AM05 run on ordered HgGe0.5Si0.5P2 (I-4) finished: theoretical E_g (direct) = 0.626 eV